{"formula": "NiCuSrAs2", "sg": "I-4m2", "xc": "AM05", "computed band gap [eV]": 0.00}
{"formula": "ZnCuNiTi", "sg": "P4mm", "case": "(110) face, 4.3 Å film", "xc": "DFT (PBEsol)", "computed band gap [eV]": 0.00}
{"formula": "NiLiP2O7", "sg": "C2", "case": "neutral O vacancy defect (site 3 of 4), 33-atom cell", "xc": "WC", "density of states within about 0.4 eV of the Fermi level [states/eV per atom]": 0.214, "spin polarisation near the Fermi level [%]": -48.99, "net spin moment of the cell [μB]": 5.026, "largest spin moment on one atom [μB]": 1.618}
{"formula": "HgCdSSe", "sg": "R3m", "case": "(11-20) face, 4.2 Å film", "xc": "HSE03", "computed smallest direct gap [eV]": 2.211}
{"formula": "NbLuS6", "sg": "Pm", "case": "ultrathin sheet, 2 layers", "xc": "LAK", "remark": "doubtful", "work function [eV]": 6.22}
{"formula": "WB4", "sg": "Immm", "case": "Ta substituting for W, under +1.5% of biaxial strain in the (001) plane, 1 in 6", "xc": "r2SCAN meta-GGA", "substitution energy [eV]": 0.02}
{"formula": "GeSiO4", "sg": "P2_1", "xc": "DFT-LDA", "computed widest gap near the Fermi level [eV]": 4.022, "computed gap between filled and empty levels [eV]": 4.022}
{"formula": "marcasite-type RuAs2", "sg": "Pnnm", "case": "(010) face, 15.4 Å film", "xc": "r2SCAN meta-GGA", "electron affinity [eV]": 4.87}